Simulation summary

Within DD-PBE0 on HSE06 geometries, the Sn$_{Si}$-N$_{Si}$ associate in Si-I (charge 0, spin 1/2, about C3v symmetry, nucleus: Si with 1 N at 1.87 Å and 3 Si at 2.36 to 2.43 Å, 3.61 Å from the atom with the most spin, mean of 3 alike) (remark: the isotropic part lacks core polarization) is found to have an isotropic ²⁹Si hyperfine coupling a of 3.84 MHz and an axial ²⁹Si hyperfine coupling b (A∥ = a + 2b) of -1.97 MHz.
Within r2SCAN on HSE06 geometries, the F$_{C}$ defect in 4H-SiC (4H polytype, charge 0, spin 1/2, on the quasi-cubic site of C, about Cs symmetry, nucleus: Si with 3 C at 1.83 to 1.85 Å, with the most spin) (remark: the isotropic part lacks core polarization) is found to have an isotropic ²⁹Si hyperfine coupling a of -143 MHz and an axial ²⁹Si hyperfine coupling b (A∥ = a + 2b) of -53.0 MHz.
The V$_{N}$-Si$_{N}$ associate in β-Si$_{3}$N$_{4}$ (charge -1, spin 1/2, on the N site with 3 Si at a mean 1.74 Å and the N site with 3 Si at a mean 1.74 Å, about C1 symmetry, nucleus: Si with 3 N at 1.74 to 1.78 Å and 1 Si at 2.21 Å, 4.73 Å from the atom with the most spin) was studied in DD-PBE0 on HSE06 geometries (remark: this charge is never the stable one; the isotropic part lacks core polarization), where its isotropic ²⁹Si hyperfine coupling a equals -190 MHz and its axial ²⁹Si hyperfine coupling b (A∥ = a + 2b) equals -13.8 MHz.